| Crystal | Symmetry | Functional | Calculated bandgap energy [eV] |
|---|---|---|---|
| tsumoite (bismuth monotelluride) | - | r2SCAN meta-GGA | 0.0 |
| Sr7Sn23Sb2O32 | P1 | HSEsol | 0.9 |
| triclinic Ca23 Ce1 O48 Po1 W7 | P-1 | r2SCAN meta-GGA | 0.9 |
| rhombohedral Ac1 K1 O2 | R-3m | DD-r²SCANH with spin-orbit coupling | 5.7 |
| triclinic P8 Pb1 Pd4 | P-1 | r2SCAN meta-GGA | 0.3 |
| monoclinic Cu2 S1 Se2 Si1 | Cc | HSE06 hybrid DFT | 1.7 |
| trigonal Se3 Te1 | P3<sub>1</sub>21 | QSGW | 1.6 |
| monoclinic Hf1 Mo1 Na2 O6 | P2<sub>1</sub>/c | HSE06 hybrid DFT | 3.1 |